Crystal; Space group; Functional; Result
InCu₄Ca; #216; DFT-r2SCAN; "crystallographic density Dx 7.31 g/cm3; signed distance to the hull of all other phases (positive above) 20 meV atom⁻¹; density of states at the Fermi level 0.45 per eV per atom"
Fe2MnAl; I4/mmm; r²SCAN+DMFT at 600 K with a fixed double counting, paramagnetic, from the conductivity under 0.5 eV; effective plasma frequency ωp from the DMFT optical spectral weight below 0.5 eV 4.28 eV
SnAl₂O₅; #2; DFT-r2SCAN; magnetization M 0.00 Bohr magnetons per atom
SrSn3S4; R-3m; DFT-HSE06; highest Γ-point phonon frequency without LO–TO splitting (HSE06) 254 cm-1